compound & space group & system & theory & result \\
\hline
ordered Sn0.5Ge0.5O2(010) slab & Cmmm & 6.6 Å film & PBE+D3(BJ) & electron affinity 6.41 eV \\
Cu2As(100) slab & P4/nmm & 9.6 Å film & GGA-PBE & mean nearest-neighbour distance 2.445 Å; slab thickness between the outermost nuclei 7.946 Å; shortest nearest-neighbor distance 2.404 Å \\
AgAl6 & C2/m & Pb substituting for Al (next to 2 Ag and 10 Al), 8.33% Pb & GGA-PBEsol & a-axis lattice constant 9.020 Å; unit-cell parameter b 4.386 Å; c-axis lattice parameter 6.358 Å; average nearest-neighbor distance at the 12-coordinate dopant site 3.105 Å; volume change per atom 8.454 % \\
ordered Sn0.1875Si0.3125Ge0.5 & P1 & point defect V_Sn^× (site 2 of 3), 32-atom cell & GGA-PBE & mean radial displacement of the defect's first coordination shell (positive outward) -0.455 Å; maximum change in position of a host atom 0.668 Å \\